r²SCAN predicts that Pb2CdTeO6 in P21/c has a D_calc of 8.86 g/cm³, an energy above the lowest-energy combination of other phases of 16 meV per atom and a cohesive energy of the solid of 3.87 eV per atom. Experiment gives Pb2CdTeO6 (monoclinic) a density of 8.932 g/cm³ (calculated from X-ray cell).